Simulation summary

A C dopant on an O site (CO) in B1 magnesium oxide (charge +1, spin 3/2, about Oh symmetry, nucleus: Mg with 5 O at 1.98 to 2.10 Å and 1 C at 2.25 Å, 2.25 Å from the atom with the most spin, mean of 6 alike) was studied in HSE06 (remark: the isotropic part lacks core polarization), where its ²⁵Mg isotropic hyperfine coupling constant equals -1.00 MHz and its magnesium-25 anisotropic HFCC b defined by A∥ = a_iso + 2b equals -0.78 MHz.
Within r2SCAN on HSE06 geometries, a Mg–N defect pair (MgSi–NO) in α-quartz silica (P3221, trigonal) (charge -1, spin 1, about C1 symmetry, nucleus: Mg with 3 O at 1.84 to 1.86 Å and 1 N at 2.12 Å, part of the defect, 2.12 Å from the atom with the most spin) (remark: the isotropic part lacks core polarization) is found to have a ²⁵Mg isotropic hyperfine coupling constant of 1.77 MHz and a magnesium-25 anisotropic HFCC b defined by A∥ = a_iso + 2b of -0.35 MHz.
Mg on In's site next to a vacancy of O in bixbyite In2O3 (Ia-3) (charge +2, spin 1/2, on the In site with 6 O at a mean 2.19 Å, about C1 symmetry, nucleus: Mg with 5 O at 1.99 to 2.10 Å, part of the defect, 2.03 Å from the atom with the most spin) was studied in PBEsol on HSE06 geometries (remark: the isotropic part lacks core polarization), where its ²⁵Mg isotropic hyperfine coupling constant equals 3.63 MHz and its magnesium-25 anisotropic HFCC b defined by A∥ = a_iso + 2b equals -0.11 MHz.
A Mg dopant on a Ti site (MgTi) in anatase titanium dioxide (charge -1, spin 1/2, about C2v symmetry, nucleus: Mg with 6 O at 2.01 to 2.18 Å, part of the defect, 2.18 Å from the atom with the most spin) was studied in DD-PBE0 on HSE06 geometries (remark: this charge is never the stable one; the isotropic part lacks core polarization), where its ²⁵Mg isotropic hyperfine coupling constant equals 1.45 MHz and its magnesium-25 anisotropic HFCC b defined by A∥ = a_iso + 2b equals -0.26 MHz.
A Mg–vacancy defect pair (MgZn–VZn) in wurtzite zinc oxide (charge -1, spin 1/2, about Cs symmetry, nucleus: Mg with 4 O at 1.88 to 1.98 Å, part of the defect, 3.36 Å from the atom with the most spin) was studied in r2SCAN on HSE06 geometries (remark: the isotropic part lacks core polarization), where its ²⁵Mg isotropic hyperfine coupling constant equals 0.21 MHz and its magnesium-25 anisotropic HFCC b defined by A∥ = a_iso + 2b equals -0.05 MHz.
Within PBEsol on HSE06 geometries, a Mg dopant on an Al site (MgAl) in w-aluminum nitride (charge 0, spin 1/2, about C3v symmetry, nucleus: Mg with 4 N at 1.99 to 2.25 Å, part of the defect, 2.25 Å from the atom with the most spin) (remark: the isotropic part lacks core polarization) is found to have a ²⁵Mg isotropic hyperfine coupling constant of 3.51 MHz and a magnesium-25 anisotropic HFCC b defined by A∥ = a_iso + 2b of -1.07 MHz.
A substitutional Mg dopant (MgSi) in c-silicon (charge +1, spin 3/2, about Td symmetry, nucleus: Mg with 4 Si at 2.59 to 2.62 Å, part of the defect and with the most spin) was studied in DD-PBE0 on HSE06 geometries (remark: the isotropic part lacks core polarization), where its ²⁵Mg isotropic hyperfine coupling constant equals 2.99 MHz and its magnesium-25 anisotropic HFCC b defined by A∥ = a_iso + 2b equals 0.00 MHz.
A Mg–H defect pair (Mg_Si–H_i) in 4H-silicon carbide (4H polytype, charge 0, spin 1/2, on the quasi-cubic site of Si, about C1 symmetry, nucleus: Mg with 1 H at 1.75 Å and 5 C at 2.00 to 2.60 Å, part of the defect, 2.07 Å from the atom with the most spin) was studied in r2SCAN on HSE06 geometries (remark: rough, as it's sensitive to the k-mesh; the isotropic part lacks core polarization), where its ²⁵Mg isotropic hyperfine coupling constant equals 4.49 MHz and its magnesium-25 anisotropic HFCC b defined by A∥ = a_iso + 2b equals -3.66 MHz.